DFT results

Compound  Space group  Theory  Calculated E_g [eV]
rhombohedral Na2Zn(CO3)2  No. 148  HSE  5.7
1T-LiTiS2  P-3m1  HSE  0.9